DFT results

formula  space group  case  experiment  theory  result
Mg5Al2 intermetallic  Ibam, orthorhombic  -  -  r²SCAN  net spin moment 0.00 μB/atom
Hf2Te (hafnium telluride)  C2/m, monoclinic  -  -  r²SCAN  bulk modulus 85 GPa
Ba3BO3P  P6_3/mmc, hexagonal  -  -  G0W0 with spin-orbit coupling  computed electronic band gap 2.90 eV
AgNb2Te4  Pm  -  -  r2SCAN+rVV10  net spin moment 0.00 μB/atom
Na2WTe4O12  C2/c  -  density 5.66 g/cm³ (X-ray density, X-ray diffraction)  r2SCAN+rVV10  density 5.85 g/cc; formation energy ΔEcp relative to the most competing phases -17 meV per atom; cohesive energy Ec 4.48 eV atom⁻¹
Ca16Zr15TiO48 (calcium zirconium titanium oxide)  P-1, triclinic  -  -  r2SCAN0  density 4.65 g/cc; formation energy ΔEcp relative to the most competing phases 4 meV per atom
NbCu3 intermetallic  Pmmn, orthorhombic  -  -  r²SCAN  density 8.98 g/cc; formation energy ΔEcp relative to the most competing phases 94 meV per atom; cohesive energy Ec 4.45 eV atom⁻¹; density of states at the Fermi level 0.29 per eV per atom
ordered InSb0.5P0.5  P-4m2, tetragonal  -  -  HSE06  formation energy per atom -0.23 eV atom⁻¹
dilithium metasilicate (Li2SiO3)  Cmc2_1, orthorhombic  (100) slab  -  r²SCAN  ionisation energy 6.18 eV
Cd2HgTe2Se  Cmc2_1, orthorhombic  -  -  the study of doping limits (r2SCAN+rVV10, against HSE06's band edges)  n-type doping limit (E_CBM − EF) -0.32 eV; p-type doping limit relative to the valence band maximum -0.22 eV
LaPd3Se4  Pm-3n  -  -  r²SCAN  density 7.25 g/cc; formation energy ΔEcp relative to the most competing phases -10 meV per atom; cohesive energy Ec 4.29 eV atom⁻¹; density of states at the Fermi level 0.41 per eV per atom
Ti2ZnN (titanium zinc nitride)  Cmcm, orthorhombic  -  -  r²SCAN  formation energy per atom -1.18 eV atom⁻¹
AlN  F-43m  (110) surface  -  the study of adsorption in HSE06+D4 (starting from r2SCAN's structures)  hydrogen adsorption energy E_ads at the HSE06-D4 level 0.35 eV
Sn5Zn2Hg3Cu10S20  C2, monoclinic  Nb(Cu)  -  the study of a defect (r2SCAN, against HSE06's band edges)  defect formation energy for a midgap Fermi level, minimized over the allowed atomic chemical potentials 2.58 eV
Mn3Sn2Ge (manganese tin germanide)  P6/mmm, hexagonal  Be(i)  -  r²SCAN  single-atom beryllium binding energy in the host -1.20 eV; ΔV on adding one Be atom 6.9 Å³; change in total cell magnetisation on addition of one beryllium atom 1.58 μ_B
HfSnO4 (hafnium tin oxide)  P2/c, monoclinic  -  -  derived from HSE06, and from the study of self-trapping (r2SCAN+rVV10, with the carrier's self-interaction removed), with any spin-orbit correction  computed energy gap, corrected for any spin-orbit coupling, minus the depth of the self-trapped hole (STH) state measured from the VBM 3.38 eV